Computed values

When the isolated neutral Se–Sr diatomic system (lowest electronic state found, relative to the separate atoms) is calculated with scalar-relativistic MP2 (remark: not checked against measurements; less sure, as one determinant describes the pair poorly), the interaction energy (1.4 Å apart) is 35.58 eV. When the gas-phase dissociation SnH2(NCMe) → SnH2 + MeCN (NCMe: acetonitrile) is calculated with r2SCAN-D4//ωB97X-D3(BJ) (remark: not checked against measurements), the bond dissociation energy at 0 K is 0.68 eV. When a C atom (in C10H24MoN3; bonded to 3 H and C; 2.3 Å above the adsorbate-free surface's top heavy atom; one of 3 alike) of the adsorbed product of the step O-H* + Mo(NtBu)2(NMe2)2 → O-Mo(NtBu)2(NMe2)* + HNMe2 on hydroxylated monoclinic HfO2(-111), with 2.3 terminal OH and 2.3 bridging OH per nm² (coverage 0.76 per nm²) is calculated with PBEsol ΔSCF on r2SCAN+rVV10 geometries (remark: its lab check passed, but had no case like this; the product may have lower forms), the core-level C 1s binding energy (from the vacuum level of the adsorbate-free surface, calibrated to one measured line) is 289.42 eV. We ran r2SCAN+rVV10 on substitutional defect Na_W in an unsupported 2H-WS₂ sheet one monolayer thick (remark: such values missed their lab check) and found that its transition level above valence band (+1/0) is 0.08 eV, its transition level below conduction band (+1/0) is 1.89 eV, its transition level relative to the vacuum level (+1/0) is -5.87 eV, its transition level above valence band (0/-1) is 1.00 eV, its transition level below conduction band (0/-1) is 0.98 eV and its transition level relative to the vacuum level (0/-1) is -4.95 eV. We ran a mean-field microkinetic model on RPBE//rev-vdW-DF2 (worse than guessing on published processes) on thermal ALD of Al3Sc on Al/Sc-terminated Al3Sc(111) from Sc(Me-amd)3, then Al(N(CH3)2)3, then H2 (doses: 10 Pa for 2 s then 100 Pa for 10 s then 100 Pa for 10 s, with 5 s purges, Me-amd: N,N'-dimethylacetamidinate) (remark: this model missed its lab check; the precursor already loosens a ligand as it lands; the model has no sink for the precursor's carbon, so any that stays limits growth; saturation is unsure, as dense layers rebuild the surface; no growth of Al3Sc; that may be false, as this functional puts deposition too far uphill) and found that its net Al growth per cycle (100 °C) is 0.00 atoms/nm², its net Sc growth per cycle (100 °C) is 0.00 atoms/nm², its net Al growth per cycle (200 °C) is 0.00 atoms/nm² and its net Sc growth per cycle (200 °C) is 0.00 atoms/nm². When a Ga atom (bonded to 4 O; 2.39 Å from the defect) at interstitial H (charge -1; as a hydroxyl; nearest metals Ga at 2.4 Å, In at 2.6 Å, In at 2.8 Å, Ga at 2.8 Å and In at 2.8 Å) in amorphous InGaZnO₄ with a low mass density of 5.53 g cm⁻³ is calculated with HSE06 on r2SCAN geometries (remark: such values missed their lab check; a learned potential made the glass; the structure isn't a minimum in HSE06; metals trap two of the electrons, and in HSE06 such forms are almost never as stable as charge +1; includes a lasting rearrangement of the glass), the quadrupole coupling C_Q of ⁷¹Ga is 8.4 MHz. We ran HSE06 on wurtzite AlN with Mg on 12.5% of the cation sites and Hf on 12.5% of the cation sites, with the dopants filling adjacent basal planes in turn (stress-free, Al36Mg6Hf6N48 cell) (remark: the same calculation in r2SCAN+rVV10 missed its lab check) and found that its electromechanical coupling kt² is 6.1 %. We ran r2SCAN+rVV10 on a Cu self-adatom on Cu(111) with 25 at.% Mo in the outermost layer (remark: this method missed its lab check on metal adatoms; the added element's arrangement is assumed) and found that its adsorption energy from the free atom (negative if bound) is -3.423 eV. When interstitial hydrogen in amorphous gallium zinc oxide (Ga:Zn = 5:1) (174-atom sample no. 6) is calculated with HSE06 (relaxed in HSE06) + transition-state theory with r2SCAN prefactors (remark: a learned potential made the glass; the activation energy is too high, to judge by measurements), the log10 of the defect's diffusivity in cm²/s (at 100 °C, Fermi level at the conduction band minimum, with trapping at charge -1) is -25.3, the log10 of the defect's diffusivity in cm²/s (at 200 °C, Fermi level at the conduction band minimum, with trapping at charge -1) is -20.0, the log10 of the defect's diffusivity in cm²/s (at 300 °C, Fermi level at the conduction band minimum, with trapping at charge -1) is -16.5 and the log10 of the defect's diffusivity in cm²/s (at 400 °C, Fermi level at the conduction band minimum, with trapping at charge -1) is -14.0. We ran scalar-relativistic ωB97M-V on the isolated neutral O–Os diatomic system (lowest electronic state found, relative to the separate atoms) (remark: not checked against measurements; lacks spin-orbit coupling, which matters here) and found that its interaction energy (1.4 Å apart) is -2.581 eV and its interaction energy (1.5 Å apart) is -4.246 eV. When the C-vacancy pair (C_Si–V_Si) in 4H-SiC (4H polytype, charge -2, spin 1, on the hexagonal site of Si and the quasi-cubic site of Si, about C1 symmetry, nucleus: C with 3 Si at 1.82 to 1.83 Å, 3.42 Å from the atom with the most spin) is calculated with r2SCAN on HSE06 geometries, the net spin on the atom (in its Voronoi cell) is 0.558 electrons. When the reaction Si2H6(g) → SiH3* + SiH3* (dissociative adsorption; SiH3 goes to the Si atom and SiH3 to the Ga atom) at the two atoms of one dimer (bare Si and bare Ga) on otherwise H-covered Si(001)-2×1 (2.36 nm² cell) is calculated with r2SCAN+rVV10 (remark: not checked against measurements), the adsorption energy before reaction (negative if bound) is -0.46 eV and the reaction energy (from the separated reactants to the product) is -1.26 eV.